{"compound": "Ag2ZnI4", "space_group": "Pmn21", "method": "r²SCAN+rVV10", "remark": "without LO-TO splitting", "highest optical phonon frequency at Γ [1/cm]": 181}
{"compound": "InGaHfF₆", "space_group": "C2", "method": "r2SCAN meta-GGA", "remark": "has imaginary modes; without LO-TO splitting", "highest optical phonon frequency at Γ [1/cm]": 583}
{"compound": "FeB-type HfSi", "system": "silicon 2p3/2 core state", "method": "HSE06 hybrid DFT", "binding energy with respect to EF [eV]": 99.23}
{"compound": "wurtz-kesterite Cu₂ZnSiS₄", "system": "holes", "method": "r²SCAN+SOC", "Seebeck coefficient α for a doping density of 1e+18/cm³ at 300 K [μV/K]": 596, "Seebeck coefficient α for a doping density of 1e+19/cm³ at 300 K [μV/K]": 400, "Seebeck coefficient α for a doping density of 1e+20/cm³ at 300 K [μV/K]": 222, "Seebeck coefficient α for a doping density of 1e+21/cm³ at 300 K [μV/K]": 88}